Simulation summary

Compound & System & Theory & Remark & Onset of the O K-edge absorption (where the cross-section reaches 0.25 Mb) [eV] & Centroid of the O K-edge absorption (over 528 to 548 eV) [eV] & Peak energy of the O K-edge absorption (1st of 2 peaks) [eV] & Peak energy of the O K-edge absorption (2nd of 2 peaks) [eV] \\
\hline
amorphous InGaZnO4 of low density (5.24 g/cm³) & O atom (neighbours Zn at 1.90 Å (which has 4 O), Zn at 2.02 Å (4 O), In at 2.21 Å (5 O), In at 2.56 Å (6 O)), defect-free, quenched sample 7, rearranged to a lower form, 1 eV broadening, energy scale calibrated to ZnO's measured peak & LAK with a full core hole on r2SCAN geometries & such values missed their lab check; a learned potential made the glass & 531.35 & 538.14 & 533.2 & 537.0 \\